Calculated properties

crystal, space group, system, method, remark, conduction-band effective mass [m₀]
Br3I3Rb2Zr, R3m, "(1,1) superlattice", r2SCAN meta-GGA, doubtful, 1.44
AlGaS2Te, Pmm2, "(2,2) superlattice", TASK, doubtful, 0.72
ordered RbZnAs0.5P0.5, P-6m2, "(1,1) superlattice", optB88-vdW, -, 0.05
BiO3Y, P3m1, "(1,1) superlattice", BLYP, -, 0.46
ordered Cs0.5Rb0.5Mg0.5Cd0.5Sb, Pmm2, "(1,1) superlattice", r2SCAN+rVV10, -, 0.18
ordered Sr0.5Ca0.5O, R-3m, "(1,1) superlattice", DFT (PBEsol), -, 0.52
BaSrIn2Sn2H2, Pm, 1 + 1 superlattice, r2SCAN meta-GGA, -, 0.24
CsAuSeS, P2/m, 4 + 4 superlattice, DFT (PBEsol), -, 0.54
ordered Sn0.125Ge0.125Si0.75, I-4, "(1,1) superlattice", SCAN, -, 0.27
wurtzite-derived zinc antimony nitride, -, -, TASK, -, 0.13
ordered GaTe0.25Se0.25S0.5, P3m1, "(2,2) superlattice", r2SCAN+D3(BJ), doubtful, 0.20
ordered ZnSe0.5S0.5, P-4m2, "(2,2) superlattice", DFT-LDA, -, 0.11
ClH2I3LuY, P3m1, "(1,1) superlattice", r2SCAN+D3(BJ), -, 1.05
As4BeGeHgSi, P2, "(2,2) superlattice", DFT (PBEsol), -, 0.24
GeO4Ti, P21, "(4,4) superlattice", DFT (PBEsol), -, 1.02
BeCd2SSe2, Imm2, -, HSE06 hybrid DFT, -, 0.17